First-principles data

MFM capacitor at V = 0 (film: Pca21 Hf0.5Zr0.5O2 (001), both electrodes: TiN (111) with N termination), 8 cation planes thick, ordered alloy, rock-salt TiN strained to fit the film, abrupt single-domain model, polarization counted from cubic fluorite, with 1/2 O removed for each outermost cation at its top interface / LDA on r²SCAN+rVV10 geometries (remark: not checked against measurements; an electrode reconstructed) / ΔΦ_Bn (mean of top and bottom interfaces, up minus down polarization): -0.72 eV / areal energy difference ΔE/A (polarised up minus polarised down): 0.49 J m⁻²